First-principles data

C16H20CoMo6N6O22 (#2) was studied in r²SCAN+rVV10, where its Co 3d orbital occupancy per atom equals 7.2, its occupied Co 3d band center relative to the valence band maximum equals -1.92 eV, its Mo 4d orbital occupancy per atom equals 3.4, its occupied Mo 4d band center relative to the valence band maximum equals -5.46 eV, its C 2p orbital occupancy per atom equals 2.6 and its occupied C 2p band center relative to the valence band maximum equals -5.58 eV.

FePO4·H2O (#15) was studied in r²SCAN+U, where its O 2p orbital occupancy per atom equals 5.1 and its occupied O 2p band center relative to the valence band maximum equals -3.48 eV.

GaRh5Zr2 (#55) was studied in r²SCAN, where its Zr 4d orbital occupancy per atom equals 2.9, its band center ε_4d − EF of occupied Zr states equals -3.03 eV, its Rh 4d orbital occupancy per atom equals 8.3, its band center ε_4d − EF of occupied Rh states equals -2.57 eV, its Ga 4s orbital occupancy per atom equals 1.1 and its band center ε_4s − EF of occupied Ga states equals -7.28 eV.

AlKGe3O8 (#8) was studied in r²SCAN, where its K 3p orbital occupancy per atom equals 6.0, its occupied K 3p band center relative to the valence band maximum equals -11.60 eV, its Al 3p orbital occupancy per atom equals 0.7, its occupied Al 3p band center relative to the valence band maximum equals -3.50 eV, its Ge 4s orbital occupancy per atom equals 0.6 and its occupied Ge 4s band center relative to the valence band maximum equals -7.80 eV.

Within r²SCAN, IrRhNbTi (#119) is found to have a Ti 3d orbital occupancy per atom of 2.8, a band center ε_3d − EF of occupied Ti states of -2.26 eV, a Nb 4d orbital occupancy per atom of 4.2, a band center ε_4d − EF of occupied Nb states of -2.91 eV, a Rh 4d orbital occupancy per atom of 8.3 and a band center ε_4d − EF of occupied Rh states of -3.12 eV.

Within r²SCAN+rVV10, C18H26N4O10S2 (P-1) is found to have a N 2p orbital occupancy per atom of 3.6, an occupied N 2p band center relative to the valence band maximum of -6.06 eV, a S 3p orbital occupancy per atom of 1.3 and an occupied S 3p band center relative to the valence band maximum of -6.95 eV.

Within r²SCAN+rVV10, MnSbS3 (#62) is found to have a Mn 3d orbital occupancy per atom of 5.3, a band center ε_3d − EF of occupied Mn states of -3.54 eV, a Sb 5s orbital occupancy per atom of 1.9, a band center ε_5s − EF of occupied Sb states of -8.91 eV, a Sb 5p orbital occupancy per atom of 2.4 and a S 3p orbital occupancy per atom of 4.7.

Within r²SCAN, AlPt5 (#65) is found to have a Pt 5d orbital occupancy per atom of 9.0, a band center ε_5d − EF of occupied Pt states of -3.59 eV, an Al 3p orbital occupancy per atom of 2.1 and a band center ε_3p − EF of occupied Al states of -5.15 eV.

Within r²SCAN, Sn3MgCa4 (#140) is found to have a Sn 5s orbital occupancy per atom of 1.7, a band center ε_5s − EF of occupied Sn states of -6.71 eV, a Sn 5p orbital occupancy per atom of 4.2 and a band center ε_5p − EF of occupied Sn states of -1.29 eV.

Tl5PSe4Br2 (Amm2) was studied in r²SCAN+rVV10, where its Br 4p orbital occupancy per atom equals 5.4 and its occupied Br 4p band center relative to the valence band maximum equals -2.37 eV.

SrP4 (P21/c) was studied in r²SCAN+rVV10, where its P 3p orbital occupancy per atom equals 3.7 and its occupied P 3p band center relative to the valence band maximum equals -3.89 eV.

Sn3AlAu4Sr2 (#115) was studied in r²SCAN, where its Sn 5p orbital occupancy per atom equals 3.2 and its band center ε_5p − EF of occupied Sn states equals -3.03 eV.

Within r²SCAN+rVV10, C32H20N4 (#2) is found to have a C 2p orbital occupancy per atom of 2.8, an occupied C 2p band center relative to the valence band maximum of -5.69 eV, a H 1s orbital occupancy per atom of 0.7, an occupied H 1s band center relative to the valence band maximum of -6.88 eV, a N 2p orbital occupancy per atom of 3.4 and an occupied N 2p band center relative to the valence band maximum of -5.28 eV.

Sn2Ag2La (#129) was studied in r²SCAN, where its Sn 5s orbital occupancy per atom equals 1.5, its band center ε_5s − EF of occupied Sn states equals -7.48 eV, its Sn 5p orbital occupancy per atom equals 3.0 and its band center ε_5p − EF of occupied Sn states equals -2.70 eV.

GaPt2MgLa (#119) was studied in r²SCAN, where its La 5d orbital occupancy per atom equals 2.0, its band center ε_5d − EF of occupied La states equals -2.93 eV, its La 4f orbital occupancy per atom equals 0.2, its band center ε_4f − EF of occupied La states equals -2.38 eV, its Pt 5d orbital occupancy per atom equals 9.1 and its band center ε_5d − EF of occupied Pt states equals -3.56 eV.

Zn2Co6CN (#123) was studied in r²SCAN, where its N 2p orbital occupancy per atom equals 4.3 and its band center ε_2p − EF of occupied N states equals -7.04 eV.